{"compound": "Ca3AuN", "space_group": "Pm-3m", "system": "(211) surface", "method": "DFT (PBEsol)", "E_vac − E_F [eV]": 2.50}